Simulation summary

Formula; Case; Method; Remark; Principal HFCC A(⁷⁵As), smallest in magnitude [MHz]; Intermediate-magnitude principal value of the ⁷⁵As hyperfine tensor [MHz]; ⁷⁵As hyperfine principal component A_zz (largest in magnitude) [MHz]
cubic GaAs; hafnium at the gallium position (HfGa), charge 0, spin 1/2, about D2 symmetry, nucleus: As with 4 Ga at 2.45 to 2.46 Å, 6.2 Å from the atom with the most spin, mean of 4 alike; DFT-HSE06; "the isotropic part lacks core polarization; in a test radical the isotropic part was over 25% off the all-electron value"; 6.60; 6.79; 8.28